{"formula": "CaO2", "sg": "C2/c", "case": "Cl substitutional on O, chemical potential limit: equilibrium with host decomposition phases", "xc": "r2SCAN with HSE06 band edges", "ΔH_f (E_F = E_VBM + E_g/2) [eV]": 2.24}
{"formula": "Ag2In2Se3S", "sg": "C2", "case": "N substitutional on S, under the most favorable growth conditions for the defect", "xc": "r2SCAN+rVV10 with HSE06 band edges", "ΔH_f (E_F = E_VBM + E_g/2) [eV]": 3.41}